DFT results

Ca2YV3O8 (P-1)
functional: PBE+U
largest local spin magnetic moment μ_spin: 1.860 Bohr magnetons

orthorhombic CaMnO3
functional: DFT-r2SCAN
largest local spin magnetic moment μ_spin: 2.880 Bohr magnetons
experiment: ordered moment 2.6 μB (perovskite, for Mn, neutron diffraction)

BaFeZnAs2 (Pnma)
functional: DFT-PBE
largest local spin magnetic moment μ_spin: 2.400 Bohr magnetons

LaGdO3 (P3m1)
functional: r2SCAN+rVV10
largest local spin magnetic moment μ_spin: 6.756 Bohr magnetons

α-BiFeO3
functional: DFT (LDA)
largest local spin magnetic moment μ_spin: 3.539 Bohr magnetons
experiment: ordered moment 3.8 μB (for Fe, approximate)

paraelectric hexagonal YMnO3 (P6_3/mmc)
functional: DFT (LDA)
largest local spin magnetic moment μ_spin: 3.926 Bohr magnetons
experiment: YMnO3 (hexagonal P6_3cm, P63cm): ordered moment 3 μB (for Mn, approximate value, below Neel temperature, neutron diffraction)

Pb2CoGe2O7 (P-42_1m)
functional: DFT-r2SCAN
largest local spin magnetic moment μ_spin: 2.650 Bohr magnetons

HfNbTi2O8 (C222)
functional: TPSS
largest local spin magnetic moment μ_spin: 0.296 Bohr magnetons

CaNiV2O7 (Pmmn)
functional: DFT-r2SCAN
largest local spin magnetic moment μ_spin: 1.740 Bohr magnetons

rutile NiF2 (P42/mnm), -0.8% biaxial strain in the (001) plane
functional: PBE+U
largest local spin magnetic moment μ_spin: 1.767 Bohr magnetons
experiment: unstrained NiF2 (rutile, P42/mnm): ordered moment 2 μB (for Ni)

Rb2NaFeF5 (P4/mbm)
functional: PBE+U
largest local spin magnetic moment μ_spin: 3.770 Bohr magnetons

AgCoSiO4 (C2221)
functional: PBE+U
largest local spin magnetic moment μ_spin: 3.050 Bohr magnetons